At the LC-ωPBE-D3(BJ)/SMD//B3LYP-D4 level, the bond-breaking attack of water aided by ethylenediamine on the Si–Si bond of the Si model cluster SiH2(SiH3)-SiH3 in aqueous solution (3 added explicit waters, c(etchant) = 1 mol/L, along the associative path) (remark: this method missed its lab check) shows a Gibbs energy of the reactant complex relative to the separated reactants (25 °C) of 20.8 kJ/mol, a Gibbs energy of the first transition state relative to the separated reactants (Si-O forms and H transfer, 25 °C) of 69.6 kJ/mol, a Gibbs energy of the first intermediate relative to the separated reactants (adduct, 25 °C) of 61.0 kJ/mol, a Gibbs energy of the second transition state relative to the separated reactants (Si-Si breaks, 25 °C) of 81.2 kJ/mol, a Gibbs energy of the second intermediate relative to the separated reactants (with the bond broken and a new group on the center, 25 °C) of 75.4 kJ/mol and a Gibbs energy of the third intermediate relative to the separated reactants (with the bond broken and a new group on the center, 25 °C) of 74.7 kJ/mol. According to LC-ωPBE-D3(BJ)/SMD//B3LYP-D4, the wet-etch step in which aqueous HF2⁻ breaks the Si-O bond of the SiO2 cluster model Si(OH)F2-OSi(OH)3 (3 added explicit waters, c(etchant) = 1 mol/L, along the associative path) (remark: this method missed its lab check) has a Gibbs energy of the reactant complex relative to the separated reactants (25 °C) of -2.2 kJ/mol, a Gibbs energy of the first transition state relative to the separated reactants (Si-F forms and H transfer, 25 °C) of 13.6 kJ/mol, a Gibbs energy of the first intermediate relative to the separated reactants (adduct, 25 °C) of -14.5 kJ/mol, a Gibbs energy of the second transition state relative to the separated reactants (Si-F forms and H transfer, 25 °C) of 34.2 kJ/mol, a Gibbs energy of the second intermediate relative to the separated reactants (adduct, 25 °C) of 17.4 kJ/mol and a Gibbs energy of the third intermediate relative to the separated reactants (adduct, 25 °C) of 2.6 kJ/mol. At the ωB97M-V/C-PCM//B3LYP-D4 level, Al-O bond breaking by HCl(aq) in Al2O3 modeled as an Al(OH)2(H2O)-OAl(OH)2(H2O) cluster (microsolvated by 3 additional H2O, c(preassociated etchant) = 1 mol/L, entering ligand first adds to the metal center) (remark: this method missed its lab check; includes the metal's uptake of water; the metal may hold too few waters; forms with a further bridge, which can be much lower, were left out) shows a Gibbs energy of the reactant complex relative to the separated reactants (25 °C) of -73.5 kJ/mol, a Gibbs energy of the first transition state relative to the separated reactants (Al-Cl forms, 25 °C) of -26.5 kJ/mol, a Gibbs energy of the intermediate relative to the separated reactants (with the bond whole and a new group other than water on the metal, 25 °C) of -59.2 kJ/mol, a Gibbs energy of the second transition state relative to the separated reactants (Al-O breaks, 25 °C) of -13.2 kJ/mol and a Gibbs energy of the product complex relative to the separated reactants (25 °C) of -29.9 kJ/mol. According to r2SCAN-D4/SMD//B3LYP-D4, aqueous-phase Ge–H bond breaking by the HF2⁻ ion in Ge(GeH3)3-H (a molecular model of germanium) (1 M etchant, +3 explicit H2O, direct reaction, no adduct formed) (remark: this method missed its lab check) has a Gibbs energy of the reactant complex relative to the separated reactants (25 °C) of 28.0 kJ/mol, a Gibbs energy of the transition state relative to the separated reactants (Ge-F forms, Ge-H breaks and H transfer, 25 °C) of 122.6 kJ/mol and a Gibbs energy of the product complex relative to the separated reactants (25 °C) of 25.8 kJ/mol. At the PBE0-D3(BJ)/SMD//B3LYP-D4 level, the aqueous oxidation of the Si-As bond of SiH2(OH)-AsH2 (a cluster model of arsenic-doped silicon) by H2O2 (extra explicit H2O: 3, etchant: 1 mol/L, reaction type: multistep oxidation) (remark: this method missed its lab check) shows a Gibbs energy of the reactant complex relative to the separated reactants (25 °C) of 16.6 kJ/mol, a Gibbs energy of the intermediate relative to the separated reactants (adduct, 25 °C) of 65.7 kJ/mol, a Gibbs energy of the second transition state relative to the separated reactants (As-O forms, Si-As breaks, O-O breaks and 2 H transfers, 25 °C) of 84.1 kJ/mol and a Gibbs energy of the product complex relative to the separated reactants (25 °C) of -353.9 kJ/mol. At the r2SCAN-D4/SMD//B3LYP-D4 level, the Ta-O bond-breaking step in wet etching of Ta2O5 (modeled by the TaO(OH)2-OTaO(OH)2 cluster) by liquid water (hydrolysis in pure H₂O, 3 explicit waters in addition to the reactants) (remark: this method missed its lab check; includes the metal's uptake of water; the metal may hold too few waters; forms with a further bridge, which can be much lower, were left out) shows a Gibbs energy of the reactant complex relative to the separated reactants (25 °C) of -71.3 kJ/mol, a Gibbs energy of the transition state relative to the separated reactants (Ta-O breaks, 25 °C) of -8.0 kJ/mol and a Gibbs energy of the product complex relative to the separated reactants (25 °C) of -53.1 kJ/mol. At the DLPNO-CCSD(T)/CBS//B3LYP-D4 plus ωB97M-V/SMD solvation level, the aqueous cleavage of the Si-N bond of Si(NH2)2(OH)-NHSiH3 (a cluster model of silicon nitride) by HF with H3O⁺ (3 further explicit waters, etchant at 1 mol/L, its parts already together, associative path) (remark: this method missed its lab check) shows a Gibbs energy of the reactant complex relative to the separated reactants (25 °C) of -20.6 kJ/mol, a Gibbs energy of the first transition state relative to the separated reactants (Si-F forms and H transfer, 25 °C) of -12.4 kJ/mol, a Gibbs energy of the first intermediate relative to the separated reactants (adduct, 25 °C) of -54.4 kJ/mol, a Gibbs energy of the second intermediate relative to the separated reactants (adduct, 25 °C) of -117.6 kJ/mol, a Gibbs energy of the third transition state relative to the separated reactants (Si-O forms, 25 °C) of -90.4 kJ/mol and a Gibbs energy of the third intermediate relative to the separated reactants (adduct, 25 °C) of -100.2 kJ/mol. According to ωB97M-V/C-PCM//B3LYP-D4, water attack facilitated by H2SO4(aq) on the SiN_x model cluster SiF3-N(SiH3)2 with rupture of the Si–N bond (associative route in 1 M pre-associated etchant with 3 extra explicit solvent waters) (remark: this method missed its lab check) has a Gibbs energy of the reactant complex relative to the separated reactants (25 °C) of 27.7 kJ/mol, a Gibbs energy of the first transition state relative to the separated reactants (Si-O forms and H transfer, 25 °C) of 41.4 kJ/mol, a Gibbs energy of the first intermediate relative to the separated reactants (adduct, 25 °C) of 51.2 kJ/mol, a Gibbs energy of the second transition state relative to the separated reactants (H transfer, 25 °C) of 53.9 kJ/mol, a Gibbs energy of the second intermediate relative to the separated reactants (adduct, 25 °C) of 22.8 kJ/mol and a Gibbs energy of the third transition state relative to the separated reactants (Si-O forms, 25 °C) of 42.9 kJ/mol.